DFT results

MgSSe3Ta2 (space group Pmn21)
functional: r2SCAN
bulk modulus: 85 GPa